Calculated properties

* reduced-density amorphous InGaZnO₄ (ρ = 5.24 g cm⁻³), O atom (bonded to 2 In and 2 Zn; 3.32 Å from the defect) at an O vacancy (charge 0; the missing O was bonded to 2 In and 1 Zn; nearest metals In at 1.6 Å, In at 1.7 Å, Zn at 2.2 Å, Ga at 3.2 Å and Zn at 3.3 Å): r2SCAN (remark: not checked against measurements; a learned potential made the glass; with the core hole its sign may differ) initial-state ΔBE(O 1s) vs. the O mean in the defect-free film -0.14 eV, initial-state oxygen 1s core-electron binding energy minus that of the same atom without the defect -0.04 eV